DFT results

[RPBE//rev-vdW-DF2] SiH3SiH2 on Si-terminated hexagonal MoSi2(10-11) (remark: the same calculation in rev-vdW-DF2 missed its lab check; a bond is so stretched that an adsorbate may be little more than its pieces; some starts fell apart, so it may be short-lived): ΔE_form (ref. SiH4(g) and H2(g)) = -0.03 eV
[HSE06 on r2SCAN geometries] amorphous In-Ga-Zn oxide (In:Ga:Zn = 1:2:1), Zn atom (bonded to 5 O; 3.66 Å from the defect) at an O vacancy holding one H (charge -1; as H on metal; the missing O was bonded to 2 In and 1 Ga; nearest metals Ga at 1.6 Å, In at 1.9 Å, In at 2.3 Å, In at 3.2 Å and Zn at 3.3 Å) (remark: such values missed their lab check; a learned potential made the glass; metals trap two of the electrons, and in HSE06 such forms are almost never as stable as charge +1): electric quadrupole interaction constant C_Q(⁶⁷Zn) = -27.2 MHz
[r2SCAN on r2SCAN+rVV10 geometries] clean (110) surface of molybdenum, adsorbed product of the step N2H4 → NH2* + NH2* (N2H4 dissociates at its N-N bond), 0.89 nm⁻² coverage (remark: the product may have lower forms): work function (WF) of the surface with the adsorbed species = 4.04 eV
[DD-r2SCAN] wurtzite AlN [P63mc], vacancy of Al, net spin 2 μB at charge +1 and 3 μB at charge 0 (remark: may be a broken-symmetry spin state; such barriers missed their lab check, and real ones can be far lower): ΔEb for hole capture, q = 0 (classical, from potential energy curves along the configuration coordinate) = 0.37 eV, hole capture barrier from Marcus theory (initial charge state 0) = 0.52 eV
[r2SCAN+rVV10] amorphous SiO2 with 4.1 OH per nm², band of the rock of CH3 bonded to N (mixed with the bend of OH bonded to Si; the 2nd highest in wavenumber of 4 such; one mode per cell) at the reacting site after the step O-H* + O-Hf(C5H5)(NMe2)2* → (O)2Hf(C5H5)(NMe2)* + HNMe2 (earlier: HfCp(NMe2)3 binds at O-H and loses NMe2 as HNMe2), 1.5 nm² cell (remark: not checked against measurements; one small patch, and a learned potential made the glass; the product may have lower forms): IR band intensity per simulation cell (electric field along the surface normal) = 0.7 km/mol
[ωB97M-V//ωB97X-D3(BJ)] gaseous Zr(vinyl)(OMe)2, name: dimethoxo(vinyl)zirconium (remark: not checked against measurements): adiabatic ionization energy = 5.73 eV
[B2GP-PLYP-D3(BJ)//ωB97X-D3(BJ)] Si(SiH3) → Si + SiH3 (gas phase) (remark: not checked against measurements): ΔE_diss(0 K) = 2.46 eV
[scalar-relativistic LDA] an isolated pair of neutral V and W atoms, lowest electronic state found, head-on collision, by centre-of-mass energy (remark: not checked against measurements; lacks spin-orbit coupling, which matters here): closest-approach distance at 1 eV = 1.474 Å, closest-approach distance at 3 eV = 1.440 Å, closest-approach distance at 10 eV = 1.355 Å, closest-approach distance at 30 eV = 1.224 Å, closest-approach distance at 100 eV = 1.028 Å